DFT results

At the HSE06 hybrid DFT level, monoclinic GaAl3As3Sb (space group Cm) (under biaxial strain of -1% in the (100) plane) shows a volume of 24 Å³/atom.
According to GGA-PBEsol, trigonal Lu2In3Ga3N8 (space group P3m1) (remark: doubtful) has a mean electronic relative permittivity of 7.603 and a long-wavelength refractive index (mean over directions) of 2.757.
At the r2SCAN meta-GGA level, La2Cu2Sn (space group Cmmm) shows a bulk modulus of 64 GPa.
According to GGA-PBEsol, rhombohedral Zr3N2 (space group R-3m) (at a pressure of 4.5 GPa) has a lowest optical phonon at the zone centre (negative if imaginary) of 96.25 cm⁻¹.
According to r2SCAN meta-GGA, rhombohedral Li3TaS3Te (space group R3m) (remark: without LO-TO splitting) has a top optical phonon of 454 cm-1.
At the GGA-PBEsol level, tetragonal NaRbSeO4 (space group I-4) shows an energy of formation of -1.4 eV/atom.
At the r2SCAN meta-GGA level, half-Heusler ScPdSb (space group F-43m) ((001) biaxial strain, ε∥ = +1.5%, ε⊥ = 0) shows a mean distance to the nearest neighbour of 2.776 Å, a shortest distance from Sc to its first shell of neighbours of 2.776 Å and a longest distance from Sc to its first shell of neighbours of 2.776 Å.
According to HSE06 hybrid DFT, Cs2LiInF6 (space group P-3m1) has a computed band gap of 7.8 eV.
According to r2SCAN meta-GGA, tetragonal CdZnS2 (space group I-42d) (keeping the MgZnS2 lattice) has a computed smallest direct gap of 2.163 eV.
At the r2SCAN meta-GGA level, tetragonal Zn4SSeTe2 (space group P-42m) shows an energy of formation of -0.7 eV/atom.
At the r2SCAN meta-GGA level, Mg2ZrTiO6 (space group C2/m) shows a hole mass (harmonic mean over directions) of 1.123 m_e.
At the GGA-PBEsol level, orthorhombic NbMoRuPt (space group Ama2) shows a lowest optical phonon at the zone centre (negative if imaginary) of 56.93 cm⁻¹.
At the r2SCAN+D3(BJ) level, monoclinic Ta4Se3S5 (space group Cm) (remark: without LO-TO splitting) shows a top optical phonon of 361 cm-1.
At the r2SCAN+SOC level, Lu4Te3SeS3 (space group C2) shows a computed smallest direct gap of 1.588 eV.
At the GGA-PBEsol level, orthorhombic HfTi2GeO8 (space group Imm2) (remark: without LO-TO splitting) shows a top optical phonon of 805 cm-1.
At the PBE0-1/3 level, orthorhombic Al4P2AsSb (space group Pmm2) (at a pressure of 1.5 GPa) shows a computed band gap of 2.2 eV.